DFT results

Eu(OH)2Cl in P21/m, monoclinic
functional: r²SCAN
total magnetic moment per atom: 1.00 μ_B/atom

Au3ZnGa in P21/m, monoclinic
functional: r²SCAN
DOS at the Fermi level: 0.24 per eV per atom

C6H14Cl2N8Sn in P21/c, monoclinic
functional: r2SCAN+rVV10
conduction-band effective mass at 3° from [101]: 11 mₑ
m_e*[010]: 12 mₑ
conduction-band effective mass at 17° from [10−1]: 19 mₑ

Li5AuO4 in C2/m, monoclinic
functional: r²SCAN
shear modulus of elasticity: 45.8 GPa
elastic modulus (E): 117 GPa
Poisson ratio: 0.27
ρ: 4.85 g/cm³
modulus of hydrostatic compression: 83.2 GPa
universal anisotropy index (5G_V/G_R + K_V/K_R − 6): 1.6